Simulation summary

Calculations on BaSrNiWO6 [F-43m] with r2SCAN+U yield a frequency of the softest optical mode at the Brillouin-zone center of 5 1/cm.